DFT results

crystal	symmetry	case	functional	WF [eV]
LiGa6Si	Cmce	(010) surface	r2SCAN+rVV10	4.68
Hg9Y2Ge4F24	P-3	(0001)-oriented surface	r2SCAN+D4	4.57
intermetallic Co4Zn9	I-43m	(110)-oriented surface	r²SCAN	4.46
Y3As2Se	Immm	(103)-oriented surface	r²SCAN	2.93
CsCl-type CaPd	Pm-3m	(211) surface	r²SCAN	2.82
TaP (tantalum monophosphide)	I4_1md	(110)-oriented surface	r²SCAN	3.95
intermetallic ErZr2TaRu4	P4/mmm	(001)-oriented surface	r²SCAN	2.63
cubic perovskite NbBaO3	-	(110)-oriented surface	r²SCAN	2.97
PdAg	P63/mmc	(10-10) surface	r²SCAN	4.73
zirconium sulfide Zr2S	P6_3/mmc	(0001)-oriented surface	r²SCAN	4.84
nickel palladium oxide NiPd3O8	C2/m	(100)-oriented surface, NM calculation	r²SCAN	7.64
titanium ruthenium oxide TiRuO4	Cmmm	(010)-oriented surface	r²SCAN	5.73